| Crystal | Space group | Method | Remark | Highest optical phonon frequency at Γ [cm⁻¹] |
|---|---|---|---|---|
| MoPt8 intermetallic | I4/mmm, #139 | PET-OMat-S (machine-learned potential) | without LO-TO splitting | 177 |
| AsHfPTi | P-3m1, #164 | PET-MAD-S 1.6 (machine-learned potential) | without LO-TO splitting | 393 |
| Ba7OSb4 | C2/m, #12 | DFT (PBEsol) | without LO-TO splitting | 398 |
| SrMgPd4Sn2 intermetallic | R-3m, #166 | DFT (PBEsol) | without LO-TO splitting | 338 |